Computed values

compound  space group  case  theory  remark  result
interstitial carbon near the 4H-SiC(0001)/Al2O3 interface  -  1.7 Å deep in a-Al2O3 on C-face 4H-SiC (000-1), interface 2, bonded to 1 Al and 2 O in charge state 0, to 2 Al and 1 O in charge state -4  HSE06  one site in one model; includes a wider rearrangement of the stack; its rebonding leaves an atom further out short of a bond; involves a charge that breaks a bond of the interface's own; the defect moves or rebonds away from this site; not converged with the cell's size; this method missed its lab check  -1/-2 trap level above the valence band edge of amorphous Al2O3 3.42 eV; E_C − E_t (-1/-2, a-Al2O3) 2.01 eV
SiCl3CH3* dissociating to CH3* + SiCl3* on Mo/Si-terminated tetragonal MoSi2 (110)  -  -  harmonic transition-state theory on r2SCAN+rVV10//rev-vdW-DF2  the same calculation in rev-vdW-DF2 missed its lab check on barriers; DFT didn't follow the whole path  log₁₀ of the forward rate constant k_f (s⁻¹) at 200 °C -4.5; log₁₀ of the forward rate constant k_f (s⁻¹) at 300 °C -1.4; log₁₀ of the forward rate constant k_f (s⁻¹) at 400 °C 0.7; log10 of the backward rate constant in site⁻¹ s⁻¹ at 300 °C and unit coverages 3.4; common logarithm of the reaction probability per molecule striking the surface from the gas at 300 °C -4.9
ordered Hf0.5Zr0.5O2  Pc  H–Y defect pair (H_i–Y_Hf), polar orthorhombic phase, Hf and Zr in alternate (001) planes, charge -1, spin 1/2, about C1 symmetry, nucleus: O with 2 Zr at 2.11 to 2.30 Å and 2 Hf at 2.13 to 2.20 Å, 2.3 Å from the atom with the most spin  DD-PBE0 on HSE06 geometries  this charge is never the stable one  Fermi contact hyperfine coupling a_iso of ¹⁷O -7.18 MHz; ¹⁷O anisotropic HFCC A_aniso (A∥ = A_iso + 2A_aniso) -3.19 MHz; ¹⁷O quadrupole coupling constant -1.14 MHz; Voronoi spin population of the atom 0.032 electrons
amorphous ternary oxide containing gallium and zinc in a mole ratio of 1 to 2  -  O atom (bonded to 1 Ga and 2 Zn; 3.10 Å from the defect) at interstitial H (charge -1; as H on metal; nearest metals Zn at 1.6 Å, Zn at 1.7 Å, Ga at 2.5 Å, Zn at 2.9 Å and Zn at 2.9 Å)  r2SCAN  such values missed their lab check; a learned potential made the glass; usually not the lowest form at this charge; includes a lasting rearrangement of the glass  ¹⁷O quadrupolar coupling constant C_Q 5.35 MHz; η_Q 0.88